First-principles data

tetragonal W8Pt [I4/mmm]
functional: rSCAN
DOS near E_F (about ±0.2 eV): 0.754 states/eV per atom

triclinic TiTeSe4O12 [P-1]
functional: PBEsol
cell volume per atom: 15.1 Å^3/atom